Simulation summary

With PBEsol, we obtain for CuPt2Co4 [R-3m, No. 166] an elastic tensor component C13 of 130.7 GPa, an elastic tensor component C33 of 391.3 GPa, an elastic tensor component C44 of 92.25 GPa, a largest atomic spin magnetic moment of 1.815 μ_B, a Poisson's ratio from the Hill-averaged bulk and shear moduli of 0.292 and a polycrystalline longitudinal sound velocity of 5.351 km/s.

Calculations on Co2PdNi4 [R-3m] with PBEsol yield an elastic tensor component C13 of 125.0 GPa, an elastic tensor component C33 of 413.6 GPa, an elastic tensor component C44 of 93.37 GPa, a largest atomic spin magnetic moment of 1.800 μ_B, a Poisson's ratio from the Hill-averaged bulk and shear moduli of 0.294 and a polycrystalline longitudinal sound velocity of 6.147 km/s.

Calculations on CuNi4Co3 [P4mm, No. 99] with PBEsol yield an elastic tensor component C13 of 184.4 GPa, an elastic tensor component C33 of 299.9 GPa, an elastic tensor component C44 of 147.3 GPa, a largest atomic spin magnetic moment of 1.724 μ_B and a Poisson's ratio from the Hill-averaged bulk and shear moduli of 0.300.

Calculations on Al2Ag2Co [I4mm, No. 107] with PBEsol yield an elastic tensor component C13 of 119.8 GPa, an elastic tensor component C33 of 135.5 GPa, an elastic tensor component C44 of 68.77 GPa, a largest atomic spin magnetic moment of 0.404 μ_B, a Poisson's ratio from the Hill-averaged bulk and shear moduli of 0.363 and a polycrystalline longitudinal sound velocity of 4.835 km/s.

With PBEsol, we obtain for Ni5Pd [P-62m, No. 189] an elastic tensor component C13 of 153.5 GPa, an elastic tensor component C33 of 356.9 GPa, an elastic tensor component C44 of 58.23 GPa, a largest atomic spin magnetic moment of 0.705 μ_B, a Poisson's ratio from the Hill-averaged bulk and shear moduli of 0.349 and a polycrystalline longitudinal sound velocity of 5.677 km/s.

With PBEsol, we obtain for D022 Ni3Mo an elastic tensor component C13 of 204.5 GPa, an elastic tensor component C33 of 364.1 GPa, an elastic tensor component C44 of 152.7 GPa, a Poisson's ratio from the Hill-averaged bulk and shear moduli of 0.318, a polycrystalline longitudinal sound velocity of 6.396 km/s and a polycrystalline shear wave velocity of 3.304 km/s.

Calculations on Sr2RaS3 [P-3m1, No. 164] with PBEsol yield an elastic tensor component C13 of 34.75 GPa, an elastic tensor component C33 of 81.22 GPa, an elastic tensor component C44 of 38.88 GPa, a Poisson's ratio from the Hill-averaged bulk and shear moduli of 0.249, a polycrystalline longitudinal sound velocity of 4.318 km/s and a polycrystalline shear wave velocity of 2.496 km/s.

With PBEsol, we obtain for AlCoGe [P4/nmm, No. 129] an elastic tensor component C13 of 86.86 GPa, an elastic tensor component C33 of 319.3 GPa, an elastic tensor component C44 of 61.05 GPa, a largest atomic spin magnetic moment of 0.412 μ_B, a Poisson's ratio from the Hill-averaged bulk and shear moduli of 0.276 and a polycrystalline longitudinal sound velocity of 6.024 km/s.